We ran GGA-PBEsol on a BaTiO$_3$-based perovskite alloy with 2 Bi on the Ba sublattice and 2 Sc on the Ti sublattice per 8 formula units (Cm structure, one quasi-random supercell, no external stress, pseudo-cubic axes a, b, c from shortest to longest) (remark: the same calculation in PBEsol on the r2SCAN+rVV10 structure missed its lab check) and found that its electronic dielectric constant along a is 5.84, its relative permittivity at optical frequencies for E ∥ b is 5.84 and its electronic (ion-clamped) permittivity along c is 5.42.
When the tin-nickel pair (Sn$_{Si}$–Ni$_{i}$) in elemental silicon (net magnetization 1 μB (q = +1), 0 μB (q = 0)) is calculated with HISS (remark: the pair isn't bound at some charges), the mass-weighted atomic displacement between the relaxed +1 and 0 charge states is 1.19 amu^½ Å and the maximum ionic displacement between the +1 and 0 charge states is 0.09 Å.